DFT results

formula, symmetry, case, theory, result
Pb2Ir3Co3Ca4, "R-3m, #166", "(0001)-plane biaxial strain: +3%, cell clamped out of plane", DFT-PBEsol, DOS within ~0.4 eV of EF 1.038 states/eV per atom; spin polarization near EF -37.16 %; maximum spin magnetic moment on a single atom 1.316 Bohr magnetons; elastic strain energy 23.70 meV/atom; average in-plane stress (tensile positive) 6.433 GPa
Cu5La, "F-43m, #216", -, DFT-HSE06, wavenumber of the lowest-lying optical phonon at the Brillouin zone centre (negative if imaginary) 84.73 cm-1